DFT results

Q: What does transition-state theory on rev-vdW-DF2//r2SCAN+rVV10 give for the reaction MoCl5 → MoCl4* + Cl* at a full inhibitor layer of acetic acid (bound by AcOH + OH* → C2H3O2* + H2O; 4.1 per nm²), less one molecule per cell, on OH-terminated a-MoO3 (4.1 OH/nm²) as a model for molybdenum native oxide (1.46 nm² supercell, gas pressure 10 Pa) (remark: not checked against measurements; a product has no bond to the surface, and might desorb; a structure isn't fully relaxed; from a constrained structure, not a true saddle; may be too low, as electrons probably enter the slab's coarsely sampled conduction band; one patch of a glass that a learned potential made; the product can fall back, so it assumes a further step that takes 1 s; the reference layer relaxed to a lower form; with estimated vibrations)?
A: The log10 of the net rate per site in s⁻¹, ignoring competing reactions (250 °C) is -2.3, the log10 of the net rate per site in s⁻¹, ignoring competing reactions (400 °C) is -4.8 and the log10 of the net rate per site in s⁻¹, ignoring competing reactions (550 °C) is -6.4.

Q: What does transition-state theory on optB88-vdW//r2SCAN+rVV10 give for the reaction MoCl5 → MoCl4* + Cl* on clean Cu(100) surface (1.01 nm² supercell, gas pressure 10 Pa) (remark: r2SCAN+rVV10 missed its lab check on sticking probabilities; the product can fall back, so it assumes a further step that takes 1 s; the saddle may be that of another motion)?
A: The log10 of the net rate per site in s⁻¹, ignoring competing reactions (150 °C) is 3.1, the log10 of the net rate per site in s⁻¹, ignoring competing reactions (250 °C) is 2.6, the log10 of the net rate per site in s⁻¹, ignoring competing reactions (350 °C) is 2.3 and the log10 of the net rate per site in s⁻¹, ignoring competing reactions (450 °C) is 2.0.

Q: What does r2SCAN+rVV10 give for the reaction Y(MeCp)3 → Y(MeCp)2* + MeCp* (Y(MeCp)3 = tris(methylcyclopentadienyl)yttrium) on bare TiN(100) (1.16 nm² cell) (remark: crowded by its periodic images)?
A: The Bader charge of the reacting Y atom at the transition state is 1.87 e.

Q: What does transition-state theory on optB88-vdW//r2SCAN+rVV10 give for the reaction C6H6O3P* + H* → C6H6 + HO3P* at a full inhibitor layer of phenylphosphonic acid (bound by PhPO3H2 + OH* → PC6H5O3* + H* + H2O; 3.3 per nm²) on amorphous HfO2 with 6.7 OH per nm² (1.19 nm² cell) (remark: r2SCAN+rVV10 missed its lab check on layers' densities and losses; one patch of a glass that a learned potential made)?
A: The Arrhenius activation energy of the forward reaction (250 °C) is 2.24 eV and the log10 of the rate constant of the forward reaction in s⁻¹ (250 °C) is -8.4.